Computed values

According to r²SCAN+rVV10, Ga2ZnSe2S2 (space group C2, #5) has a modulus of rigidity of 30 GPa and a Young modulus of 75 GPa.